DFT results

Formula & Symmetry & Case & Functional & Result \\
\hline
Al (aluminum) & #225 & Ga randomly substituted for Al, 5.8 per 100 lattice sites & DFT (PBEsol) & typical nearest-neighbour Ga–Ga separation 3.63 angstrom; typical nearest-neighbor distance from Ga to Al 2.83 angstrom; typical nearest-neighbour Al–Al separation 2.83 angstrom \\
Cu (copper) & #225 & Ga randomly substituted for Cu, 2.9 per 100 lattice sites & DFT (PBEsol) & typical nearest-neighbour Ga–Ga separation 3.96 angstrom; typical nearest-neighbor distance from Ga to Cu 2.52 angstrom; typical nearest-neighbour Cu–Cu separation 2.51 angstrom \\